Calculated properties

ZrWIr6 (P-6m2) was studied in PBEsol (remark: without LO-TO splitting), where its highest zone-center phonon equals 246 cm⁻¹.

Within PBEsol, stannite Cu2CdGeTe4 (at 1 GPa) (remark: without LO-TO splitting) is found to have a highest zone-center phonon of 226 cm⁻¹.

Within PBEsol, Pt2RhAl (P4/mmm) (remark: without LO-TO splitting) is found to have a highest zone-center phonon of 244 cm⁻¹.

Within PET-OMat-S (machine-learned potential), NbAuAl2 (P4/mmm, #123) (remark: without LO-TO splitting) is found to have a highest zone-center phonon of 312 cm⁻¹.

GeCl3 (R-3, #148) was studied in HSE06+D3 (remark: without LO-TO splitting), where its highest zone-center phonon equals 434 cm⁻¹.

MgTiRhTl (F-43m, #216) was studied in LDA (remark: without LO-TO splitting), where its highest zone-center phonon equals 302 cm⁻¹.

RbCN (Pmmn, #59) was studied in HSE06 (remark: without LO-TO splitting), where its highest zone-center phonon equals 2201 cm⁻¹.

Ba2ScTaO6 (Fm-3m, #225) (on the lattice of Ba2FeTaO6) was studied in PBEsol (remark: without LO-TO splitting), where its highest zone-center phonon equals 858 cm⁻¹.

CaCu2As2 (P-3m1, #164) (on the lattice of CaMn2As2) was studied in HSE06 (remark: without LO-TO splitting), where its highest zone-center phonon equals 160 cm⁻¹.

Within PBEsol, cesium hexabromotungstate(V) (R-3m, #166) (+1.5% biaxial strain in the (0001) plane) (remark: without LO-TO splitting) is found to have a highest zone-center phonon of 228 cm⁻¹.

Within HSE06+D3(BJ), InSbS3 (Cmc2_1, #36) (remark: without LO-TO splitting) is found to have a highest zone-center phonon of 334 cm⁻¹.

Within HISS, Sn3Se4 (Pbam, #55) (remark: doubtful: it relaxed to a cell whose proportions differ from the given one's by over 8%; without LO-TO splitting) is found to have a highest zone-center phonon of 224 cm⁻¹.

CsP3 (I4/mcm, #140) was studied in r2SCAN+D3(BJ)-ATM (remark: without LO-TO splitting), where its highest zone-center phonon equals 827 cm⁻¹.

GaSbAs2 (R-3m) (on the lattice of GaAlAs2) was studied in PET-MAD-S 1.6 (machine-learned potential) (remark: without LO-TO splitting), where its highest zone-center phonon equals 213 cm⁻¹.

Within PBEsol, Rb2PbZnF6 (Fm-3m, #225) (remark: without LO-TO splitting) is found to have a highest zone-center phonon of 479 cm⁻¹.

InGa3AlAs5 (R3m, #160) was studied in HSE06 (remark: without LO-TO splitting), where its highest zone-center phonon equals 374 cm⁻¹.